DFT results

[optB88-vdW//rev-vdW-DF2] reaction Mo((CH3)3CN)2(N(CH3)2)2* + H* → Mo((CH3)3CN)2(N(CH3)2)* + HN(CH3)2* on Mo(110) precovered with 9.1 H per nm², periodic surface cell of 1.75 square nanometres (remark: the same calculation in rev-vdW-DF2 missed its lab check on clean surfaces' barriers; the barrier may be too low, as DFT didn't follow the whole path; DFT didn't follow the whole path): activation barrier from the separately adsorbed reactants = 1.40 eV
[optB88-vdW//rev-vdW-DF2] reaction Ru(EtCp)(dmpd)* + H* → Ru(EtCp)* + Hdmpd* on Ru(0001) precovered with 10.1 H per nm², 1.59 nm² cell, Hdmpd: 2,4-dimethyl-1,3-pentadiene, dmpd: 2,4-dimethylpentadienyl (remark: the same calculation in rev-vdW-DF2 missed its lab check on clean surfaces' barriers; the barrier may be too high, as the path starts above the reactants' lowest state; the search may have missed a lower arrangement of the layer; the path may rise further; only an estimate, as no saddle converged): activation barrier from the separately adsorbed reactants = 1.35 eV
[optB88-vdW//rev-vdW-DF2] reaction Ir(MeCp)* + H* → Ir* + MeCpH* on Ir(111), MeCpH: 1-methylcyclopentadiene (remark: the same calculation in rev-vdW-DF2 missed its lab check; the saddle is only one stage's, and another may be higher; a much lower path may exist; DFT didn't follow the whole path): activation barrier from the separately adsorbed reactants = 1.96 eV
[RPBE//rev-vdW-DF2] reaction Rh(acac)3* + H* → Rh(acac)2* + Hacac* on Rh(211), Hacac: acetylacetone (enol), acac: acetylacetonate (remark: the saddle is only one stage's, and another may be higher; DFT didn't follow the whole path): activation barrier from the separately adsorbed reactants = 2.12 eV